Simulation summary

formula	space group	functional	remark	lowest plasmon energy for the most conductive or the average polarisation [eV]
SnTe	Pm-3m	r²SCAN, for the best-conducting or the mean polarisation	above a zero of ε1 at 1.31 eV that is too damped to count	15.55
Li6MgPd12	R-3	r²SCAN+rVV10, for the best-conducting or the mean polarisation	-	7.62
TiPd2Al3	P4/mmm	r²SCAN, for the best-conducting or the mean polarisation	above a zero of ε1 at 2.75 eV that is too damped to count	17.93
Sc2CoGe2	C2/m	r²SCAN, for the best-conducting or the mean polarisation	above a zero of ε1 at 0.34 eV that is too damped to count	16.81